Computed values

Compound; Symmetry; Case; Theory; Remark; Result
Hf3S2Se2Te2; C2; sheet, 1 layer; rev-vdW-DF2; -; ionization potential 5.45 eV
Cu2ZrSi2; I4/mmm; -; SevenNet-0 (machine-learned potential); -; formation energy -0.49 eV/atom
Sn7Ti10; P-31m; -; DFT (PBEsol); -; "elastic constant C33 218.6 GPa; elastic constant C44 54.79 GPa; Poisson's ratio (Hill average) 0.286; longitudinal speed of sound in a polycrystal 5.311 km/s; transverse speed of sound in a polycrystal 2.909 km/s; elastic Debye temperature 364.4 K"
SnSi8C; Cm; neutral Si vacancy (site 1 of 8), 30-atom cell; r2SCAN meta-GGA; -; density of states within about 0.4 eV of the Fermi level 0.284 states/eV per atom
ordered Sn0.5Ge0.5Se; P21/c; neutral germanium-on-selenium antisite (GeSe) (next to 2 Ge and 1 Sn), relative to the pure elements, supercell of 32 atoms; r2SCAN+rVV10; -; formation energy 2.35 eV
Al5Fe6Mn; Cmmm; -; SCAN+rVV10; doubtful; "density of states within about 0.4 eV of the Fermi level 0.782 states/eV per atom; spin polarisation near the Fermi level -35.15 %; largest spin moment on one atom 2.518 μB"
Sc3AsTe; P21/m; indium substitutional on scandium (InSc) (12-fold site), 1/18 substitution; r2SCAN+SOC; -; density of states within about 0.4 eV of the Fermi level 0.696 states/eV per atom
Nb2RhAl3; P63/mmc; (10-10) surface, 9.0 Å film; r2SCAN+SOC; -; work function 3.92 eV